Ga1 Se1 Te1 Tl1 in P$\bar{6}$m2
functional: HSE06+D3(BJ)
remark: doubtful: it includes the strain energy of another functional's geometry
formation energy per atom: -0.3 eV per atom

In1 Te2 Ti1 in P4/mmm
functional: PBEsol
formation energy per atom: -0.2 eV per atom

As2 Ba2 O1 Pb2 in I4/mmm
functional: r2SCAN+rVV10
remark: doubtful: it includes the strain energy of another functional's geometry
formation energy per atom: -1.1 eV per atom

In3 S1 Se3 in R$\bar{3}$m
functional: TM
formation energy per atom: -0.5 eV per atom

Cd1 Ge1 Rb4 Sn1 Zn1 in Cm
functional: r2SCAN
formation energy per atom: -0.2 eV per atom

Au1 Ta1 in Cmme
functional: PBEsol
formation energy per atom: -0.1 eV per atom

Ge1 S2 Sn1 Te2 in P$\bar{3}$m1
functional: PET-OMat-S (machine-learned potential)
remark: doubtful: it includes the strain energy of another functional's geometry
formation energy per atom: 0.0 eV per atom

Ca1 Co1 In2 in Cmcm
functional: vdW-DF
remark: doubtful: it includes the strain energy of another functional's geometry
formation energy per atom: -0.1 eV per atom

Ni1 Ru3 Si4 in R3
functional: SevenNet-0 (machine-learned potential)
formation energy per atom: -0.6 eV per atom

C1 In2 Zr2 in R$\bar{3}$m
functional: r2SCAN+SOC
formation energy per atom: -0.7 eV per atom

Ta2TiGe in Cmcm
functional: PBEsol
formation energy per atom: -0.2 eV per atom

Ba2 O7 Sb2 in C2/m
functional: revTPSS
remark: doubtful: it includes the strain energy of another functional's geometry
formation energy per atom: -2.0 eV per atom

B2 Ti1 Zr1 in P2$_{1}$/c
functional: PBEsol
formation energy per atom: -0.8 eV per atom

Li5 O1 P1 in P4/mmm
functional: LDA
formation energy per atom: -1.1 eV per atom

Ge6 Pb1 Si5 in C222
functional: LAK
remark: doubtful: it includes the strain energy of another functional's geometry
formation energy per atom: 0.1 eV per atom

Pb2Sn2MgS5 in R3m
functional: r2SCAN
formation energy per atom: -0.7 eV per atom